orthorhombic nickel monogermanide in Pnma, (0 1 0) surface, 3.5 Å thick / DFT-PBE / surface energy: 1.2 J/m2
Ru3Cu intermetallic in P-6m2 / DFT-PBE / bulk modulus: 248 GPa
Al2AsP in P-4m2, neutral Li interstitial, 64-atom cell / DFT (LDA) / largest shift of a host atom: 0.077 Å
PtAu intermetallic in R-3m / EAM (force field) / volume: 17 Å³/atom
GeNiRuSi in P21, (0 0 1) surface, 9.4 Å thick / DFT-PBE / work function: 4.5 eV
gallium aluminum phosphide (GaAlP2) in R3m, mercury replacing aluminum (site 2 of 2), 1-in-8 replacement / DFT (r2SCAN) (remark: doubtful: the moment doesn't fit the electron count, so bands are partly filled on this k-mesh) / net spin moment of the cell: 0.554 μB / largest spin moment on one atom: 0.074 μB
S5SeSn2Zr in P3m1, arsenic replacing selenium, 1-in-4 replacement / r2SCAN+D3(BJ) / lattice constant a: 3.679 Å / lattice constant c: 18.01 Å / mean distance from the doped site to its 3 nearest neighbours: 2.711 Å / change in volume per atom: -0.033 %
tungsten molybdenum oxide (WMoO4) in Cmmm, (0 1 0) surface, 7.0 Å thick / DFT-PBE / surface energy: 1.1 J/m2
Ta2O5 (tantalum(V) oxide) in Cmmm, (0 1 0) surface, 13.0 Å thick / DFT-PBEsol / ionization energy: 5.6 eV
Si4Ge3C in P-43m / PET-MAD-S 1.6 (machine-learned potential) / volume: 18 Å³/atom
NiV2O6 (nickel(II) metavanadate) in C2/m, 2D slab, 1 layer thick / DFT (LDA) (remark: doubtful: it includes the strain energy of another functional's geometry) / energy of formation: -2.1 eV/atom
Sc2O3 (scandium(III) oxide) in R-3c, (0001) surface, 9.6 Å thick / MACE-MPA-0 (machine-learned potential) / surface energy: 1.3 J/m2
GeO4Si in C2221, (1 1 0) surface, 15.0 Å thick / vdW-DF-cx / electron affinity: 3.9 eV
magnesium lead oxide (MgPbO2) in P4mm / DFT (r2SCAN) / mean electron mass: 0.41 m_e
Ge3Si2C in P3m1, Ga substituting for Si (next to 4 Ge), 1 in 8 / LAK / density of states within about 0.4 eV of the Fermi level: 0.114 states/eV per atom
wurtzite gallium(III) phosphide, (10-10) surface, 6.6 Å thick / DFT (LDA) / mean distance to the nearest neighbour: 2.278 Å / distance between the film's outermost nuclei: 4.827 Å / shortest distance between two atoms: 2.241 Å